When CdZn3Te4 [P-4m2] (+1.6% biaxial strain in the (001) plane, other dimensions held) is calculated with GGA-PBEsol, the lowest optical phonon at the zone centre (negative if imaginary) is 38.78 cm⁻¹.

When FrBaF3 [R3c] is calculated with PET-MAD-S 1.6 (machine-learned potential), the shear modulus (Hill average) is 8.82 GPa, the Young's modulus (Hill average) is 24.22 GPa, the elastic constant C11 is 49.34 GPa, the elastic constant C12 is 30.86 GPa, the elastic constant C13 is 24.44 GPa and the elastic constant C33 is 34.80 GPa.

We ran GGA-PBEsol on L21 TiCo2Al (+1% uniaxial strain along [110]) and found that its volume is 12.0 Å³/atom.

We ran vdW-DF-cx on HfAgZn [P4/nmm] and found that its density of states within about 0.2 eV of the Fermi level is 0.513 states/eV per atom.

When La6IrO12 [R-3] is calculated with MACE-MPA-0+D3(BJ) (machine-learned potential) (remark: without LO-TO splitting), the top optical phonon is 585 cm-1.

We ran r²SCAN on Pt3Si2 [P-3m1] (on the lattice of Ir3Si2) and found that its density of states within about 0.2 eV of the Fermi level is 0.524 states/eV per atom, its Drude plasma energy (mean over directions) is 7.175 eV, its Drude plasma energy (in the basal plane) is 7.368 eV, its Drude plasma energy (along c) is 6.772 eV, its resistivity times mean free path, ρλ (mean over directions) is 7.331 10⁻¹⁶ Ω m² and its resistivity times mean free path, ρλ (in the basal plane) is 7.064 10⁻¹⁶ Ω m².

We ran r²SCAN on FeRh2In [R-3m] (+1% biaxial strain in the (0001) plane) (remark: not the ground state) and found that its calculated band gap is 0.00 eV.

When KAlSnO4 [I-4] is calculated with r²SCAN (remark: doubtful), the hole mass (harmonic mean over directions) is 4.571 m_e.